Simulation summary

a Se vacancy with added F near the interface of h-BN on monolayer WSe2, 1.6 Å into the monolayer WSe2 from interface 1
functional: TASK
remark: one site in one model; one charge is only metastable; includes a wider rearrangement of the stack; the same calculation in HSE06 missed its lab check
trap energy above the valence band of 1L WSe2, 0/-1 transition: 1.57 eV
trap energy above the valence band of 1L WSe2, -1/-2 transition: 1.86 eV